Simulation summary

Compound, Method, Nearest-neighbor Hf distance at the step foot [Å], Magnitude of the Hirshfeld spin moment at the step's foot [μB]
isolated Pd adatom at the B-type step (triangular microfacet) on Hf(0001), PBEsol, 2.59, 0.00